rVV10 predicts that SnPtS<sub>3</sub>Se [Cm, No. 8] (+1% [001] uniaxial strain) has an E(ε) − E(0) of 0.748 meV per atom and an applied uniaxial stress (σ > 0 for tension) of 1.089 GPa.
PBEsol gives Ga<sub>2</sub>AlBP<sub>4</sub> [Amm2, No. 38] (-4.5% uniaxial deformation along [010], cell otherwise fixed) an E(ε) − E(0) of 24.09 meV per atom and an applied uniaxial stress (σ > 0 for tension) of -9.892 GPa.
r²SCAN gives Ba<sub>2</sub>Tl<sub>2</sub>O<sub>5</sub> [Ima2, No. 46] (+2.4% biaxial strain parallel to (001)) an E(ε) − E(0) of 9.042 meV per atom and an avg. in-plane stress (+ = tension) of 3.236 GPa.
r²SCAN predicts that CdSiN2 [I-42d] (-1.5% biaxial strain in the (001) plane) has an E(ε) − E(0) of 3.886 meV per atom and an avg. in-plane stress (+ = tension) of -3.455 GPa.
r²SCAN gives ScBi2SbS6 [P1] (-2.4% uniaxial strain along [001]) an E(ε) − E(0) of 2.108 meV per atom and an applied uniaxial stress (σ > 0 for tension) of -1.046 GPa.
HSE06 predicts that η-AuSn<sub>4</sub> [Ccce, No. 68] (-1.6% biaxial strain parallel to (010)) (remark: doubtful) has an E(ε) − E(0) of 2.572 meV per atom.
MACE-MPA-0 (machine-learned potential) predicts that SnPb4SeTe4 [C2/m] (+2% uniaxial strain along [001], other dimensions held) has an E(ε) − E(0) of 2.345 meV per atom and an applied uniaxial stress (σ > 0 for tension) of 1.109 GPa.
PET-OMat-S (machine-learned potential) gives MnFe<sub>2</sub> [Cmcm, No. 63] (+1.2% biaxial strain parallel to (100)) an E(ε) − E(0) of 3.396 meV per atom and an avg. in-plane stress (+ = tension) of 3.907 GPa.
PET-MAD-S 1.6 (machine-learned potential) predicts that SrCa<sub>2</sub>SSe<sub>2</sub> [Immm, No. 71] (-3.6% biaxial strain parallel to (001)) has an E(ε) − E(0) of 23.99 meV per atom and an avg. in-plane stress (+ = tension) of -4.217 GPa.
r2SCAN+D3(BJ) gives TiZrSnS<sub>6</sub> [Cm, No. 8] (+0.8% biaxial strain parallel to (001)) an E(ε) − E(0) of 0.806 meV per atom and an avg. in-plane stress (+ = tension) of 0.723 GPa.
PET-MAD-S 1.6 (machine-learned potential) gives calcite-type GaBO3 [R-3c] (+0.8% uniaxial strain along [0001]) an E(ε) − E(0) of 0.439 meV per atom and an applied uniaxial stress (σ > 0 for tension) of 2.011 GPa.
r2SCAN+rVV10 predicts that In<sub>2</sub>AlBAs<sub>4</sub> [Amm2, No. 38] (+2.25% (001) biaxial strain, out-of-plane dimension fixed) has an E(ε) − E(0) of 11.12 meV per atom and an avg. in-plane stress (+ = tension) of 3.311 GPa.
optB88-vdW predicts that HfSeH<sub>2</sub> [R-3m, No. 166] (-3% (0001) biaxial strain, out-of-plane dimension fixed) has an E(ε) − E(0) of 20.52 meV per atom and an avg. in-plane stress (+ = tension) of -9.245 GPa.
r2SCAN+D3(BJ) gives Bi3AsSe6 [R3m] (-1% biaxial strain in the (0001) plane) an E(ε) − E(0) of 1.651 meV per atom and an avg. in-plane stress (+ = tension) of -0.978 GPa.
PBEsol predicts that VBiO<sub>5</sub> [C2/c, No. 15] (+0.75% biaxial strain parallel to (001)) has an E(ε) − E(0) of 0.425 meV per atom and an avg. in-plane stress (+ = tension) of 0.578 GPa.
r2SCAN+rVV10 predicts that Sb<sub>2</sub>S<sub>2</sub>Se [R-3m, No. 166] (-1.5% biaxial strain parallel to (0001)) (remark: doubtful) has an E(ε) − E(0) of 4.104 meV per atom.